Computed values

We ran r²SCAN+rVV10 on antipolar orthorhombic Pbca HfO₂ with a calcium cation fraction of 6.25% and a compensating oxygen-vacancy concentration of 3.12% of O sites (film constrained in plane to the (111) net of the polar phase, biaxially strained by 0%, own lowest-energy orientation, alloy modeled by one Hf₃₀Ca₂O₆₂ SQS) and found that its Q_Bader(Ca), mean is 1.59 e, its Q_Bader(Hf), mean is 2.72 e and its Q_Bader(O), mean is -1.37 e.